Calculated properties

Task: estimate the HSE06@PBE result for quartz (SiO₂) in P3₂21.
Answer: computed band-gap energy 7.79 eV
Experiment gives it a band gap of 9.0 eV (quartz, approximate).